[r²SCAN+rVV10] tetragonal MgNi₂Ga (110) [P4/mmm, tetragonal], 4.1 Å thick film: work function = 4.33 eV
[hybrid DFT (HSE06)] PtPd4Bi [C2/m], Sn substituting for Bi, 1 in 6 (remark: doubtful: it includes the strain energy of another functional's geometry): energy of substitution = -0.94 eV
[PBEsol+DMFT] β-cobalt pyroarsenate (110), 5.0 Å thick film: largest paramagnetic-state d-shell local moment at long times = 2.927 Bohr magnetons, largest instantaneous d-electron local moment = 2.942 Bohr magnetons
[mBEEF] NbCoP [Pnma], (010) surface, 5.4 Å film (remark: doubtful: it includes the strain energy of another functional's geometry): surface energy per unit area = 2.55 J/m²
[TASK] trigonal MgAcReO₆ (11-20) [P312, trigonal], 7.9 Å thick film: electron affinity χ = 4.88 eV
[optB88-vdW] tetragonal ZnAl [P4/nmm, tetragonal], point defect V(Al)⁰, 32-atom supercell, Zn-rich conditions (remark: doubtful: it includes the strain energy of another functional's geometry): energy of formation = 0.27 eV
[DFT (r2SCAN)] wurtzite-stannite Cu₂CdSiS₄, point defect As(S) (site 1 of 3), substitution level 1/16: cell parameter a = 7.587 Å, b-axis lattice constant = 6.502 Å, lattice parameter c = 6.270 Å, average distance from the dopant site to its 4 nearest neighbors = 2.397 Å, volume change per atom = 1.156 %
[DFT-PBEsol] half-Heusler HoNiBi (110), 4.5 Å thick film: work function = 3.45 eV